a-InGaZnO₄ (low density, 5.53 g/cc), In atom (neighbours O at 2.03, 2.05, 2.22, 2.26, 2.27 and 2.60 Å; nearest metal Zn at 3.13 Å; 4.59 Å from the defect) at an O vacancy holding one H (charge 0; as H on metal; the missing O was bonded to 2 In and 1 Ga; nearest metals In at 1.7 Å, In at 2.1 Å, Ga at 2.9 Å, Zn at 3.0 Å and Ga at 3.1 Å) by HSE06 on r2SCAN geometries (remark: not checked against measurements; a learned potential made the glass; it may ionize in a larger cell; this method's Ga and In couplings were 30 to 70% too small in two measured radicals; the isotropic part lacks core polarization; this form is never the stable one in HSE06) -> ¹¹⁵In isotropic hyperfine coupling constant 69.8 MHz, ¹¹⁵In hyperfine interaction along the principal axis of weakest coupling 69.0 MHz, ¹¹⁵In A-tensor principal value (middle by absolute value) 69.4 MHz, largest-magnitude principal value of the ¹¹⁵In hyperfine tensor 71.0 MHz